Calculated properties

| crystal | space group | case | method | surface energy σ [J m⁻²] |
|---|---|---|---|---|
| HfZrO$_4$(100) surface | Cmmm, No. 65 | 13.8 Å film | MACE-MPA-0 (machine-learned potential) | 0.8 |
| orthorhombic ZnSb(010) surface | - | 11.7 Å film | MACE-MPA-0 (machine-learned potential) | 0.3 |